MgTi4N5 [Immm] / r2SCAN+rVV10 / ΔEf: -1.88 eV atom⁻¹
In₆Au₅Sb₄ [P1] / DFT (PBEsol) / DOS near EF (about ±0.4 eV): 0.381 states/eV per atom
(11-20) Au₃Sb₂ surface [R-3m], 5.9 Å thick / rev-vdW-DF2 / work function: 4.67 eV
AlGa₇N₆P₂ [Pm], neutral Ga vacancy defect (Vac_Ga) (site 4 of 5), 32 atoms per supercell / r2SCAN+rVV10 (remark: doubtful: the moment doesn't fit the electron count, so bands are partly filled on this k-mesh) / theoretical width of the largest electronic gap close to EF: 0.533 eV / theoretical HOMO-LUMO gap: 0.000 eV
Bi₂La₈Sb₃AsTe₂ [P-1] / DFT (r2SCAN) / crystal density: 6.659 g/cm³ / mean nearest-neighbour distance: 3.214 angstrom / a-axis lattice constant: 9.216 angstrom / b-axis length: 9.220 angstrom / c: 9.224 angstrom / mean As–neighbor distance (6 nearest neighbors): 3.146 angstrom
Be₂Cl₃I [Cm], neutral Cl vacancy defect (Vac_Cl) (site 1 of 3), 36 atoms per supercell / r2SCAN+D3(BJ) / theoretical width of the largest electronic gap close to EF: 2.274 eV / theoretical HOMO-LUMO gap: 2.274 eV
Li2Ba2ThS5 [C2/m] / hybrid DFT (HSE06) / theoretical lowest direct bandgap: 3.046 eV
(100) Al₄Ni₃Ti surface [I4/mmm], 9.7 Å thick / r2SCAN+rVV10 / work function: 4.53 eV
Y₈SiAs₄S₃ [R-3m], neutral S antisite on the As site (S_As) (site 1 of 2), 32 atoms per supercell / WC / DOS near EF (about ±0.4 eV): 0.269 states/eV per atom
NiMo₃B₃ [Cmcm], Nb incorporated on the Mo sublattice (Nb_Mo) (15-fold site), 1/18 substitution / DFT (r2SCAN) / a-axis lattice constant: 3.183 angstrom / b-axis length: 8.424 angstrom / c: 10.74 angstrom / ⟨dNN⟩ (dopant site, 15-fold coordination): 2.618 angstrom / volume change per atom: 0.464 %
GaIn₃As₄ [Pm], P incorporated on the As sublattice (P_As) (site 4 of 4), 1/16 substitution / DFT (r2SCAN) / substitution energy E_sub: 0.02 eV
PtTeCl₂ [P-1] / DFT (r2SCAN) / average electron effective mass: 0.58 m0
Sn₃AuPt₄La₂ [P-4m2], neutral Sn vacancy defect (Vac_Sn) (5-fold site), 30 atoms per supercell / HISS / DOS near EF (about ±0.4 eV): 0.438 states/eV per atom
Al₃GaCo₃ [R-3m] / SevenNet-l3i5 (machine-learned potential) / mean atomic volume: 13.2 A^3/atom
Bi₃Ra₂SbO₁₂ [C2] / PET-MAD-S 1.6 (machine-learned potential) / polycrystalline shear wave velocity: 2.318 km s⁻¹ / θD from the mean sound velocity: 296.3 K
MgScAu2 [Fm-3m] / PET-OMat-S (machine-learned potential) / ΔEf: -0.77 eV atom⁻¹